First-principles data

According to transition-state theory on rev-vdW-DF2//r²SCAN+rVV10 (no better than guessing on published processes), the initial uptake of tricarbonyl(1,3-cyclohexadiene)ruthenium after the inhibitor bis(dimethylamino)dimethylsilane (100 Pa; a layer with a one-molecule gap in each cell wherever it stays, which leaves SiOCH with none) on bare Cu(111) vs. methylated a-SiO2 as a SiOCH model (2.8 nm⁻² Si-CH3, 1.4 nm⁻² OH) (precursor at 10 Pa) (remark: this method missed its lab check on sticking probabilities; first steps on ideal surfaces, not a film's selectivity; one patch of a glass that a learned potential made; the limits are for a further step that takes 1 s or no time; the slab may have a lower form; this approach missed its lab check on selectivity) has a lower bound on log10 of the ratio of uptake rates, Cu(111) to SiOCH, at 150 °C of 12.0, a lower bound on log10 of the ratio of uptake rates, Cu(111) to SiOCH, at 250 °C of 7.8, a lower bound on log10 of the ratio of uptake rates, Cu(111) to SiOCH, at 350 °C of 4.9, an upper estimate of log10 of the uptake rate on Cu(111) relative to SiOCH at 150 °C of 17.6, an upper estimate of log10 of the uptake rate on Cu(111) relative to SiOCH at 250 °C of 15.2 and an upper estimate of log10 of the uptake rate on Cu(111) relative to SiOCH at 350 °C of 13.3.